First-principles data

formula, symmetry, system, functional, remark, isotropic ¹¹B hyperfine coupling constant [MHz], ¹¹B anisotropic hyperfine constant b (A∥ = a + 2b) [MHz]
BN, F-43m, "vacancy-beryllium pair (V(N)–Be(B)), charge +1, spin 1/2, about C3v symmetry, nucleus: B with 4 N at 1.52 to 1.59 Å, 2.58 Å from the atom with the most spin, mean of 6 alike", r2SCAN on HSE06 geometries, in a test radical the isotropic part was over 25% off the all-electron value, 1.34, 0.62